DFT results

Q: What does PET-OMAD-S (machine-learned potential) give for a neutral vacant sulfur site (next to 2 Cd and 2 Mg) in MgCd3S2Se2 (Amm2) (32-atom cell, from the pure elements)?
A: The formation energy E_f is 3.19 eV.

Q: What does r²SCAN+D3(BJ)-ATM give for a neutral vacant indium site (site 1 of 5) in In5GaAs4Sb2 (Pmm2) (24-atom cell, from the pure elements)?
A: The formation energy E_f is 3.90 eV.

Q: What does r²SCAN+D3(BJ) give for a neutral S vacancy (next to 6 Sr) in Sr3Bi2S4Te2 (R-3m) (33-atom cell, from the pure elements)?
A: The formation energy E_f is 5.54 eV.

Task: estimate the MACE-MPA-0 (machine-learned potential) result for a neutral vacant beryllium site (12-fold site) in Be12W (I4/mmm) (52-atom cell, W-rich).
Answer: formation energy E_f 1.44 eV

Task: estimate the r2SCAN result for a neutral Ni vacancy (site 3 of 4) in Hf2PdNi9 (P4/mmm) (48-atom cell, from the pure elements).
Answer: formation energy E_f 1.48 eV

Task: estimate the MACE-MPA-0 (machine-learned potential) result for a neutral vacant silver site (site 3 of 3) in YAg9Bi2 (P-1) (36-atom cell, from the pure elements).
Answer: formation energy E_f 0.52 eV

Task: estimate the r2SCAN result for a neutral vacant tungsten site (next to 4 Ti and 4 W) in TiTaW2 (P-3m1) (36-atom cell, from the pure elements).
Answer: formation energy E_f 3.86 eV

Q: What does PET-OMat-S (machine-learned potential) give for a neutral copper antisite on the nickel site in NiCu2Al (Cm) (36-atom cell, from the pure elements)?
A: The formation energy E_f is 0.24 eV.

Q: What does HSE06 give for a neutral C vacancy (site 4 of 5) in NbWSi3C5 (P3m1) (40-atom cell, from the pure elements) (remark: doubtful: it includes the strain energy of another functional's geometry)?
A: The formation energy E_f is 0.15 eV.

Task: estimate the LAK result for neutral interstitial argon in Ca3TaN3 (Cmcm) (28-atom cell, from the pure elements) (remark: doubtful: it includes the strain energy of another functional's geometry).
Answer: formation energy E_f 4.94 eV

Task: estimate the r2SCAN result for a neutral vacant oxygen site (next to 1 Ta and 1 Ti) in MgTiTa2O8 (C2) (24-atom cell, from the pure elements).
Answer: formation energy E_f 5.44 eV

Q: What does SOGGA11 give for a neutral aluminum antisite on the gallium site (site 2 of 3) in Ga2AlSb3 (Pmm2) (24-atom cell, from the pure elements) (remark: doubtful: it includes the strain energy of another functional's geometry)?
A: The formation energy E_f is -0.40 eV.